DFT results

Crystal & Case & Functional & Remark & Energy of the segregated solute minus that of the solute on a substitutional site in bulk Mo [eV] \\
\hline
Sb solute at the Σ9(114)[1-10] STGB in bcc Mo & Mo substitutional site, 1.3 Å off the boundary plane, 1 solute/0.84 nm² & r²SCAN & this method missed its lab check & -0.56 \\